Calculated properties

When BiGaTe [No. 62] is calculated with G0W0@r2SCAN (with r2SCAN's spin-orbit coupling added), the theoretical direct QP gap (G₀W₀+SOC) is 0.63 eV and the smallest vertical gap minus band gap by single-shot GW including spin-orbit effects is 0.01 eV.
We ran r2SCAN meta-GGA on FeGe2Sc [No. 55] and found that its atomic volume is 16 A^3/atom.
We ran r2SCAN meta-GGA on GaMgPr [No. 189] (remark: 4f moments left out) and found that its net spin moment is 0.0 Bohr magnetons per atom.
When Tl4As2O7 [P-3m1] is calculated with r2SCAN+rVV10, the bulk modulus K is 44 GPa.